compound	space group	method	C44 [GPa]	Poisson's ratio ν_H in the Hill approximation	polycrystalline longitudinal elastic wave velocity v_l [km/s]	transverse wave speed c_T in a polycrystalline solid [km/s]	Debye temperature Θ_D from the average sound velocity [K]
Hg4S2SeTe	I-42m	Stillinger-Weber (force field)	23.90	0.344	3.209	1.564	172.6
SnIn2Co2Sb	R3m	MACE-MPA-0 (machine-learned potential)	41.46	0.291	4.112	2.234	275.0
Zr5Se4	I4/m	SevenNet-l3i5 (machine-learned potential)	35.87	0.299	4.221	2.261	265.2
RhCoCuF6	P312	PET-OMat-S (machine-learned potential)	10.81	0.406	4.011	1.593	231.7